DFT results

compound  space group  theory  remark  energy of mixing ΔE$_{mix}$ (reference states: Ga$_{2}$Se$_{3}$ and Ga$_{2}$Te$_{3}$, both in space group C2/m) [meV per atom]
Ga$_{4}$Te$_{5}$Se  Cm  HSE06+D3(BJ)  doubtful: it includes the strain energy of another functional's geometry  18.28
Ga$_{2}$Te$_{2}$Se  Cm  revM06  doubtful: it includes the strain energy of another functional's geometry  24.73